Formula; Case; Method; Remark; Result
4H-silicon carbide; magnesium-aluminum pair (Mg_Si–Al_Si), 4H polytype, charge -1, spin 1, on the hexagonal site of Si and the quasi-cubic site of Si, about Cs symmetry, nucleus: Si with 4 C at 1.82 to 1.90 Å, 1.82 Å from the atom with the most spin, mean of 2 alike; hybrid DFT (HSE06); the isotropic part lacks core polarization; "²⁹Si A-tensor principal component of least magnitude 14.3 MHz; median-magnitude eigenvalue of A(²⁹Si) 14.6 MHz; ²⁹Si principal hyperfine coupling constant of largest magnitude 15.3 MHz"
OH-terminated α-cristobalite SiO₂(101) with 4.9 OH nm⁻² as single silanols; "reaction Mg-O-H* + SiMe3(NMe2) → Mg-O-SiMe3* + HNMe2 (next cycle's ligand exchange; following O-H* + MgCp2 → O-Mg(C5H5)* + CpH and then O-Mg(C5H5)* + H2O → O-Mg(OH)* + CpH; the grafted Mg is bonded to two O and one OH of the surface), 1.63 nm² supercell"; r²SCAN+rVV10; "the reference surface relaxed to a lower form; the starting fragment isn't quite the equation's"; "energy of the slab's highest occupied state with respect to vacuum prior to reaction -7.03 eV; vacuum-referenced LUMO level of the slab prior to the reaction -1.30 eV"